DFT results

transition-state theory on optB88-vdW//r2SCAN+rVV10 gives the reaction Mo(cht)(CO)3 → Mo(cht)(CO)2* + CO* (Mo(cht)(CO)3 = tricarbonyl(cycloheptatriene)molybdenum) at a full inhibitor layer of acetic acid (bound by AcOH → C2H3O2* + ½ H2; 5.6 per nm²), less one molecule per cell, on clean TiN(100) surface (10 Pa gas pressure, 1.78 nm² cell) (remark: not checked against measurements; a higher saddle may lie on the way; from a constrained structure, not a true saddle; its electronic state is in doubt; with estimated vibrations) an activation energy for reaction out of the adsorbed state from the Arrhenius equation at 250 °C of 1.04 eV, a log10 of the rate constant from the adsorbed state in s⁻¹ at 250 °C of 3.0, a log10 of the reverse rate constant in s⁻¹ at 250 °C of 11.6 and a log10 of the forward turnover frequency in s⁻¹ at 250 °C, neglecting the reverse reaction of -0.7.

HSE06 on r2SCAN geometries predicts that an O atom (bonded to 4 In; 3.54 Å from the defect) at interstitial H (charge +1; as a hydroxyl; nearest metals In at 2.3 Å, In at 2.6 Å, In at 2.7 Å, In at 2.7 Å and Ga at 3.0 Å) in a-In–Ga–Zn–O with cation ratio In:Ga:Zn = 2:2:1 (remark: such values missed their lab check; a learned potential made the glass; includes a lasting rearrangement of the glass) has a C_Q(¹⁷O) of 1.67 MHz.

RPBE//r2SCAN+rVV10 gives the etch step (*N)2(*NH)Si(NH2) + H2O(g) → (*N)2(*NH)Si(OH) + NH3(g) (H2O replacing NH2) on β-Si3N4(0001) with 6.0 NH2 and 6.0 NH per nm² (1.50 nm² cell) (remark: r2SCAN+rVV10 missed its lab check on barriers) a forward activation barrier starting from the adsorbed reactant of 1.77 eV, a transition-state energy relative to the separated reactants of 1.64 eV and a reverse barrier from the adsorbed products of 2.18 eV.

hybrid DFT (HSE06) gives S on Se's site in free-standing monolayer 1T-ZrSe2 (remark: the defect holds the carrier little better than the perfect sheet does; such values missed their lab check) a (2+/0) level relative to the valence band maximum of -0.48 eV, a (2+/0) level's depth below the conduction band minimum of 1.69 eV and a Fermi-level position of the +2/0 charge-state transition, with the vacuum level as zero of -6.66 eV.

DFT (r2SCAN) predicts that the 84 O atoms in a-In–Ga–Zn–O with cation ratio In:Ga:Zn = 1:1:4 (no defects, quench #2) (remark: not checked against measurements; a learned potential made the glass) has an initial-state ΔBE(O 1s), avg. of the 4 atoms bonded to 2 Ga + 1 Zn vs. avg. of all O of 0.08 eV, an initial-state ΔBE(O 1s), avg. of the 4 atoms bonded to 2 Ga + 2 Zn vs. avg. of all O of 0.98 eV, an initial-state ΔBE(O 1s), avg. of the 3 atoms bonded to 1 Ga + 2 Zn vs. avg. of all O of 0.00 eV, an initial-state ΔBE(O 1s), avg. of the 8 atoms bonded to 1 Ga + 3 Zn vs. avg. of all O of 0.19 eV, an initial-state ΔBE(O 1s), avg. of the 3 atoms bonded to 2 In + 1 Zn vs. avg. of all O of -0.72 eV and an initial-state ΔBE(O 1s), avg. of the 8 atoms bonded to 2 In + 2 Zn vs. avg. of all O of -0.05 eV.

DFT (r2SCAN) predicts that LiTaO3 (R3c) (LiNbO3-type structure, in hydrostatic tension) has a lowest phonon frequency at 4.5% mean linear strain (small-supercell wavevectors, translational modes excluded, negative if imaginary) of 2.34 THz.

DLPNO-CCSD(T)/CBS//B3LYP-D4 plus ωB97M-V/SMD solvation gives Si–H bond cleavage in Si(SiH3)(OH)2-H (Si cluster model) by H2O in aqueous solution (microsolvated by 3 additional waters, in pure water, associative channel) (remark: this method missed its lab check) a free energy of the pre-reaction complex with respect to the isolated reactants at 25 °C of 12.1 kJ/mol, a free energy of the adduct intermediate relative to the isolated reactants at 25 °C of 100.2 kJ/mol, a ΔG(separated reactants → TS2) for Si–H bond cleavage with transfer of H at 25 °C of 106.2 kJ/mol and a ΔG of the product complex vs. separated reactants (25 °C) of -72.0 kJ/mol.

optB88-vdW//rev-vdW-DF2 predicts that the reaction RuO(cymene)* → Ru(cymene)* + O* on Ru(10-15) (cymene: p-cymene) (remark: this method puts whole depositions too far uphill; a bond is so stretched that an adsorbate may be little more than its pieces) has a reaction energy with each species adsorbed separately of -0.64 eV.

r2SCAN+rVV10 gives a neutral Ca atom on Ga's site in clean GaN(0001)-2×2 with Ga adatoms (1.05 nm² cell) (remark: includes a rearrangement of the surface; the polar slab has an unscreened field) a mean length of the Ca atom's bonds to the host (in the top atomic layer (a site that bears an adatom)) of 2.57 Å, a mean length of the Ca atom's bonds to the host (in the top atomic layer (a threefold site)) of 2.33 Å, an average bond distance ⟨r⟩ to the surrounding host atoms for Ca in the third atomic plane of 2.26 angstrom and a mean length of the Ca atom's bonds to the host (in the fifth atomic layer) of 2.25 Å.

DFT (r2SCAN) predicts that Cl on O's site in MgO (Fm-3m) (charge +1) has a mean Bader charge on 6 Mg atoms at 2.3 Å from the defect centre of 1.66 e, a mean Bader charge on 9 O atoms at 3.0 Å from the defect centre of -1.66 e and a mean Bader charge on 2 O atoms at 4.3 Å from the defect centre of -1.66 e.

PBEsol ΔSCF on r2SCAN+rVV10 geometries gives a Cl atom (bonded to Al and 2 Ru of the surface) of reacted MoOCl4 (split into Cl3MoO (on Al and Ru) and Cl (on Al and Ru)) on bare RuAl(110) (coverage 1.00 per nm²) (remark: its lab check passed, but had no case like this; other products may be lower) a BE(Cl 2p3/2) relative to the Fermi edge with single-line experimental calibration of 198.82 eV.

ωB97M-V//ωB97X-D3(BJ) gives gaseous TiCp(OMe)2 (name: (cyclopentadienyl)dimethoxotitanium) a cation relaxation energy (E_relaxed − E_neutral geometry) of -0.23 eV.

scalar-relativistic PBE0 gives the isolated neutral B–Rh diatomic system (vs. Ecm, classical scattering on the repulsive part of V(r), lowest state found) (remark: not checked against measurements) a transport cross section at 100 eV of 2.25 Å², a transport cross section at 300 eV of 1.34 Å², a transport cross section at 1000 eV of 0.620 Å² and a transport cross section at 3000 eV of 0.269 Å².

optB86b-vdW on r2SCAN geometries predicts that vacancy-mediated aluminum diffusion in Mo1 N1 (Pnma) (on the Mo site, paired with a V_Mo, axes b < c < a) (remark: not checked against measurements; the perfect host can distort, which makes this less sure; a structure wasn't relaxed in its final electronic state) has a solute–vacancy binding energy (positive = attractive) of 0.43 eV.

scalar-relativistic r2SCAN gives the isolated neutral S–Hg diatomic system (minimum-energy electronic state among those found) an E_HOMO at R = 0.3 Å of -3.69 eV, an E_HOMO at R = 0.35 Å of -3.35 eV, an E_HOMO at R = 0.4 Å of -3.03 eV, an E_HOMO at R = 0.45 Å of -2.81 eV, an E_HOMO at R = 0.5 Å of -2.63 eV and an E_HOMO at R = 0.6 Å of -2.57 eV.

DFT (PBEsol) predicts that a platinum atom occupying a zinc lattice site (PtZn) in Ga1 In1 O4 Zn1 (R3m) (ordered structure, charge state +2, 2 unpaired electrons) (remark: its small supercell probably lowers the symmetry) has a nearest-neighbor Pt–O distance of 2.00 angstrom, a bond-stretching force constant k between Pt and its nearest O neighbor of 11.3 eV/Å², a Pt–O distance to the 2nd nearest O atom of 2.02 angstrom, a Pt–O stretching force constant for the 2nd nearest O atom of 7.7 eV/Å², an interatomic distance r(Pt–O) to the 3rd through 4th closest O atoms of 2.03 angstrom and a Pt–O bond-stretching force constant k (3rd–4th closest O atoms) of 7.0 eV/Å².

PBEsol ΔSCF on r2SCAN+rVV10 geometries gives an F atom (bonded to C; one of 3 alike) of intact adsorbed CF3COOH on clean Rh(111) surface (adsorbed at a surface density of 1.01 × 10¹⁴ per cm²) (remark: its lab check passed, but had no case like this) a BE(F 1s) relative to the Fermi edge with single-line experimental calibration of 686.93 eV.

ωB97M-V//ωB97X-D3(BJ) predicts that the gas-phase dissociative ionization e⁻ + In(OAc)2 → In(OAc)⁺ + OAc + 2 e⁻ (remark: not checked against measurements) has a reaction threshold energy from thermochemistry at 0 K of 10.98 eV.

r2SCAN+rVV10 on rev-vdW-DF2 geometries gives an ordered monolayer of the aminosilane C16H34F3NSi (O-H* + R-SiMe2(NMe2) → O-SiMe2R* + HNMe2, R = 12,12,12-trifluorododecyl) on hydroxylated α-quartz SiO2(0001) (9.7 geminal silanols/nm²) (remark: this kind of calculation missed its lab check) a most stable coverage by energy per molecule (among 1.95, 2.44 and 3.25) of 1.95 molecules/nm².

B2GP-PLYP-D3(BJ)//ωB97X-D3(BJ) predicts that the gas-phase dissociative ionization e⁻ + Cu(acac)(NCMe) → Cu(acac)⁺ + MeCN + 2 e⁻ (NCMe: acetonitrile, acac: acetylacetonato) (remark: not checked against measurements; the double hybrid and the other functionals disagree) has a reaction threshold energy from thermochemistry at 0 K of 9.66 eV.

PBE0-D3(BJ)//ωB97X-D3(BJ) gives the gas-phase dissociative electron attachment e⁻ + Rh(thd) → Rh⁻ + thd (thd: 2,2,6,6-tetramethyl-3,5-heptanedionato) (remark: not checked against measurements; a ground state's spin is unsure; an atom's spin-orbit lowering may be too small) a reaction threshold energy from thermochemistry at 0 K of 2.38 eV.

RPBE//rev-vdW-DF2 gives the reaction IrCp(CO)2* → Ir(CO)2* + (Cp)* on Ir(211) (remark: this method puts whole depositions too far uphill; a pose with a barely broken bond is lower) a reaction energy with each species adsorbed separately of -1.05 eV.

LAK on r2SCAN geometries predicts that a Zn atom (bonded to 4 O; 2.61 Å from the defect) at an O vacancy holding two H (charge +2; as one H on metal and a hydroxyl; the missing O was bonded to 3 Ga; nearest metals Ga at 1.8 Å, Ga at 2.4 Å, Ga at 2.8 Å, Ga at 2.9 Å and Ga at 3.1 Å) in a-In–Ga–Zn–O with cation ratio In:Ga:Zn = 1:4:1 (remark: such values missed their lab check; a learned potential made the glass; the sign means little, as η is near 1) has a ⁶⁷Zn NMR quadrupolar coupling parameter C_Q of 16.7 MHz.

LAK on r2SCAN geometries gives 4H-SiC (P63mc) with Sb on 2.78% of the C sites (1.3×10²¹ cm⁻³) (periodic array of neutral dopants, site beside 4 Si (hexagonal), at the undoped r2SCAN lattice, site symmetry 3m, no spin-orbit coupling) (remark: not checked against measurements; another form is close in energy, and other methods may prefer it) a Fermi level referenced to the CBM in the charged, jellium-compensated undoped cell with as many conduction electrons of 0.372 eV.